HSE06 hybrid DFT predicts that monoclinic Sm2Si2O7 (P21/c, no. 14) (remark: 4f levels left out) has a computed band gap of 6.50 eV.

r²SCAN+D4 gives MoAs2O7 (P21/c) a net moment of 0.00 μB per atom.